Computed values

Crystal & System & Method & Remark & Free energy of intermediate 1 (adduct) at 25 °C with respect to the separated reactants [kJ/mol] & Free energy of intermediate 2 (an adduct) with respect to the isolated reactants at 25 °C [kJ/mol] \\
\hline
aqueous-phase water attack that cleaves the Si-O bond of a low-k carbon-doped oxide model (the Si(CH$_{3}$)$_{2}$F-OSiH$_{3}$ cluster) & 3 additional explicit water molecules, pure water, associative mechanism & PBE0-D3(BJ)/SMD//B3LYP-D4 & this method missed its lab check & 91.9 & 93.1 \\